formula  symmetry  system  method  remark  result
non-crystalline In–Ga–Zn oxide with [In]:[Ga]:[Zn] = 1:4:1  -  Ga atom (bonded to 4 O at 1.82 to 1.88 Å) (the 2nd highest in coupling of 3 such), pristine, quenched model 4  r²SCAN with semicore states  such values missed their lab check; a learned potential made the glass  quadrupole coupling C_Q of ⁷¹Ga 17.8 MHz
Sb in place of one Si atom 4.6 Å below the Si/Ti-terminated C54-TiSi2(131) surface  -  axes a < b < c  BEEF-vdW on rescaled rev-vdW-DF2 geometries  the same calculation in rev-vdW-DF2 missed its lab check on pure metals  substitution energy (Sb taken from gaseous SbH3 minus 3/2 H2, Si returned to solid Si) -0.13 eV
zinc-blende GaP  F-43m  Li on Ga's site, charge -1, spin 1/2, about C3v symmetry, nucleus: Ga with 4 P at 2.36 to 2.37 Å, 4.39 Å from the atom with the most spin, mean of 3 alike  r²SCAN on HSE06 geometries  the isotropic part lacks core polarization; in a test radical the isotropic part was over 25% off the all-electron value  isotropic ⁶⁹Ga hyperfine coupling a -13.4 MHz; axial ⁶⁹Ga hyperfine coupling b (A∥ = a + 2b) -0.45 MHz
α-cristobalite SiO2(101) with 4.9 single silanols per nm²  -  band of the Si-O stretch of OH bonded to Si (the lower in wavenumber of 2 such; one mode per cell) at the reacting site after the step Zn-O-H* + Hf(NMe2)4 → Zn-O-Hf(NMe2)3* + HNMe2 (earlier: ZnMe2 binds at O-H and loses Me as CH4, then H2O replaces the grafted group's Me with OH, releasing CH4), 1.6 nm² cell  rev-vdW-DF2  such values missed their lab check in r2SCAN+rVV10; the product may have lower forms  harmonic wavenumber 883 cm-1